SrMg4Pd2 (P42/mnm) was studied in r²SCAN+rVV10, where its density equals 4.36 g/cm³, its energy above competing phases equals 6 meV/atom, its cohesive energy equals 3.04 eV/atom and its states at Fermi level equals 0.46 per eV per atom. Sc3Ni4Ge4 (Immm, No. 71) was studied in r²SCAN, where its density equals 6.67 g/cm³, its energy above competing phases equals -22 meV/atom, its cohesive energy equals 4.96 eV/atom and its states at Fermi level equals 0.46 per eV per atom. Ca2Zn3Ga (Cm, No. 8) was studied in r²SCAN, where its density equals 4.62 g/cm³, its energy above competing phases equals -2 meV/atom, its cohesive energy equals 2.31 eV/atom and its states at Fermi level equals 0.38 per eV per atom. Hf3C2N (P-3m1, No. 164) was studied in r²SCAN+rVV10, where its density equals 13.07 g/cm³, its energy above competing phases equals 7 meV/atom, its cohesive energy equals 8.19 eV/atom and its states at Fermi level equals 0.15 per eV per atom. sodium niobium oxide (NaNbO3) (Pmc2_1, No. 26) was studied in r²SCAN+rVV10, where its density equals 4.65 g/cm³, its energy above competing phases equals -51 meV/atom and its cohesive energy equals 6.06 eV/atom. In the lab, NaNbO3 (orthorhombic, Pbcm) shows a density of 4.55 g/cm³. Within r²SCAN, Y10Sn4C3 (I4/mmm, No. 139) is found to have a density of 5.58 g/cm³, an energy above competing phases of 0 meV/atom, a cohesive energy of 5.34 eV/atom and a states at Fermi level of 0.37 per eV per atom. PtSe4 (P21/c) was studied in r²SCAN+rVV10, where its density equals 7.46 g/cm³, its energy above competing phases equals 64 meV/atom, its cohesive energy equals 3.59 eV/atom and its states at Fermi level equals 0.21 per eV per atom. ScInS3 (I41/amd) was studied in r²SCAN, where its density equals 3.63 g/cm³, its energy above competing phases equals 29 meV/atom and its cohesive energy equals 4.51 eV/atom. Within r²SCAN, RbNbO3 (P-1) is found to have a density of 4.30 g/cm³, an energy above competing phases of -59 meV/atom and a cohesive energy of 5.87 eV/atom. Within r²SCAN, SrAu2Zn4 (P4_2/mnm, No. 136) is found to have a density of 9.42 g/cm³, an energy above competing phases of 8 meV/atom, a cohesive energy of 2.49 eV/atom and a states at Fermi level of 0.33 per eV per atom. murashkoite (iron monophosphide) was studied in r²SCAN, where its density equals 6.36 g/cm³, its cohesive energy equals 4.47 eV/atom and its states at Fermi level equals 0.10 per eV per atom. In the lab, it shows a density of 6.07 g/cm³ (MnP type, 298 K). GdCu2Zn (P6_3/mmc, No. 194) was studied in r²SCAN, where its density equals 8.33 g/cm³, its energy above competing phases equals 21 meV/atom, its cohesive energy equals 3.56 eV/atom and its states at Fermi level equals 0.47 per eV per atom. La2ZrO5 (Pnma) was studied in r²SCAN+rVV10, where its density equals 6.00 g/cm³, its energy above competing phases equals 27 meV/atom and its cohesive energy equals 7.38 eV/atom. Within r²SCAN+D4, C2O (Cmcm, No. 63) is found to have a density of 3.20 g/cm³ and an energy above competing phases of 442 meV/atom. lithium hexafluorohafnate (Li2HfF6) (P-31m, No. 162) was studied in r²SCAN, where its density equals 5.21 g/cm³, its energy above competing phases equals -15 meV/atom and its cohesive energy equals 5.36 eV/atom. CuHg2AlS4 (I-42m) was studied in r²SCAN, where its density equals 5.88 g/cm³, its energy above competing phases equals 32 meV/atom and its cohesive energy equals 3.10 eV/atom. Cu16ScIn7Al8Se16S16 (P1) was studied in r²SCANh, where its density equals 4.70 g/cm³ and its energy above competing phases equals 47 meV/atom. Within PBEsol, TiNb5C6 (C2/m, No. 12) is found to have a density of 7.46 g/cm³, an energy above competing phases of 2 meV/atom and a states at Fermi level of 0.36 per eV per atom. Ti6Fe7Al16 (Fm-3m) was studied in r²SCAN, where its density equals 4.42 g/cm³, its energy above competing phases equals 51 meV/atom, its cohesive energy equals 4.41 eV/atom and its states at Fermi level equals 0.46 per eV per atom. Sr2ZnReO6 (I4/m) was studied in r²SCAN, where its density equals 7.01 g/cm³, its energy above competing phases equals 19 meV/atom, its cohesive energy equals 5.37 eV/atom and its states at Fermi level equals 0.25 per eV per atom. LaCu18Sc17O36 (P-3m1) was studied in r²SCANh, where its density equals 4.67 g/cm³ and its energy above competing phases equals 20 meV/atom. RbTiSe2 (C2/c, No. 15) was studied in r²SCAN+rVV10, where its density equals 3.82 g/cm³, its energy above competing phases equals 33 meV/atom and its cohesive energy equals 4.20 eV/atom. Within r²SCAN, Sr3Si2 (P4_32_12, No. 96) is found to have a density of 3.60 g/cm³, an energy above competing phases of 38 meV/atom and a cohesive energy of 3.40 eV/atom. AlTi4N3 MAX phase was studied in r²SCAN, where its density equals 4.81 g/cm³, its energy above competing phases equals -23 meV/atom, its cohesive energy equals 6.23 eV/atom and its states at Fermi level equals 0.15 per eV per atom. In the lab, AlTi4N3 (P63/mmc) shows a density of 4.6 g/cm³ (polycrystal, under 1 vol% TiN).